## cubic Cs3AuIn6 (space group Pm-3m)
r²SCAN results
K_0: 18 GPa

## NbSn2Bi (space group P-1)
r²SCAN+rVV10 results
volumetric mass density: 8.65 g cm⁻³
energy relative to competing phases: 43 meV per atom
atomization energy per atom: 4.14 eV atom⁻¹
density of states at the Fermi level: 0.46 per eV per atom

## orthorhombic TlRuO4 (space group Imma)
r²SCAN results
largest local moment: 1.41 μB
saturation magnetisation μ_0M_s: 0.00 T
energy advantage of parallel spin alignment over the best alternative arrangement: -56 meV per magnetic atom

## monoclinic Mg3VO4 (space group P2/c)
HSE06 results
cell volume per atom: 9 Å^3/atom

## monoclinic PtV2Te3 (space group P21/m)
r²SCAN+rVV10 results
largest local moment: 1.99 μB
saturation magnetisation μ_0M_s: 0.00 T
abs(P(E_F)): 0.00 %
energy advantage of parallel spin alignment over the best alternative arrangement: -16 meV per magnetic atom

## triclinic Cs8Rb4TiPb5Sn3S4 (space group P1)
r²SCAN+rVV10 results
net spin moment: 0.0 Bohr magnetons per atom

## orthorhombic Ga2Sn2O5 (space group Pnma)
r²SCAN+rVV10 results
calculated energy gap: 1.7 eV

## Sr8Co3MnGa4As4O12 (space group P-42m)
r²SCAN results
E_form: -2.1 eV atom⁻¹

## hexagonal CoFe3Rh2O9 (space group P63/mcm)
r²SCAN+U results
remark: the magnetic order is undecided
net spin moment: 0.2 Bohr magnetons per atom

## HfNiAs2 (space group P4/nmm)
r²SCAN+rVV10 results
cell volume per atom: 16 Å^3/atom

## tetragonal Ag2CuAsS4 (space group I-42m)
r²SCAN results
volumetric mass density: 4.78 g cm⁻³
energy relative to competing phases: 45 meV per atom
atomization energy per atom: 3.20 eV atom⁻¹

## trigonal YSi5 (space group P3)
r²SCAN results
net spin moment: 0.0 Bohr magnetons per atom

## Ca4SnBi4 (space group P212121)
r²SCAN results
net spin moment: 0.0 Bohr magnetons per atom

## monoclinic Co2ClF3 (space group P2/m)
r²SCAN+U+rVV10 results
volumetric mass density: 4.38 g cm⁻³
energy relative to competing phases: 30 meV per atom

## tetragonal BaB2C2 (space group I4/mcm)
r²SCAN results
E_form: -0.3 eV atom⁻¹

## cubic CuCr4VS8 (space group F-43m)
HSE06 results
calculated minimum direct band gap: 1.76 eV

## tetragonal CuSe (space group P4/nmm)
r²SCAN+rVV10 results
volumetric mass density: 6.28 g cm⁻³
atomization energy per atom: 3.54 eV atom⁻¹
density of states at the Fermi level: 0.677 per eV per atom
measured: CuSe (P63/mmc): cohesive energy 603 kJ/mol, or 3.12 eV per atom (heats of formation); CuSe (klockmannite (α), P63/mmc): density 5.99 g/cm³

## cubic Fe3Rh4Sn (space group Im-3m)
r²SCAN results
E_form: -0.3 eV atom⁻¹

## monoclinic SrFeF5 (space group C2/c)
HSE06 results
HSE06-calculated average altermagnetic (AM) splitting of opposite-spin bands: 0.005 eV

## Pt2NiIn (space group I4/mmm)
r²SCAN results
net spin moment: 0.0 Bohr magnetons per atom

## CsBaBi (space group P-62m)
r²SCAN+rVV10 results
cell volume per atom: 48 Å^3/atom

## hexagonal Y2ZrBi2Se (space group P63/mmc), (10-10)-oriented surface
r²SCAN results
remark: perhaps lowered by a distortion
surface energy σ: 0.9 J/m2

## monoclinic Mo3Te5 (space group Cm)
r²SCAN+rVV10 results
cell volume per atom: 26 Å^3/atom

## monoclinic RhC2O5 (space group P21/c)
r²SCAN+rVV10 results
volumetric mass density: 3.35 g cm⁻³
energy relative to competing phases: 71 meV per atom
atomization energy per atom: 5.60 eV atom⁻¹

## orthorhombic Ca2OSe (space group Pnma)
r²SCAN results
cell volume per atom: 20 Å^3/atom

## monoclinic ordered Sn0.5Ge0.25Si0.25 (space group P2/m)
r²SCAN results
cell volume per atom: 29 Å^3/atom

## trigonal Ge2Se3 (space group P-31m), no spin
r²SCAN+rVV10 results
cell volume per atom: 28 Å^3/atom

## monoclinic Ga2TeSe2 (space group Cc), (100)-oriented surface
r²SCAN+rVV10 results
surface energy σ: 0.5 J/m2

## Li2Fe3O5 (space group Pnna)
r²SCAN+U results
calculated energy gap: 1.6 eV

## tetragonal GdTi4Fe5 (space group P4/m)
r²SCAN results
K_0: 91 GPa

## CsSrI3 (space group Cmcm)
diffusion Monte Carlo on cohesion (with LDA's fixed nodes) results
E_coh (DMC): 3.32 eV atom⁻¹

## Ti2ReO6 (space group P42/mnm)
r²SCAN results
cell volume per atom: 11 Å^3/atom